{"compound": "Rh-Pd compound Rh3Pd", "space_group": "No. 139", "method": "MACE-MPA-0 (machine-learned potential)", "volume [Å³ per atom]": 14}
{"compound": "Ba2CdBi2", "space_group": "Cmc21", "method": "DFT-r2SCAN", "mean electron mass [electron masses]": 0.07}